Calculations on IrUSi2 (Immm) with r²SCAN (remark: doubtful) yield a bulk modulus of 151 GPa.
With HSE06, we obtain for Ba2Al3FeO8 (P3) a largest spin moment on one atom of 3.931 μB.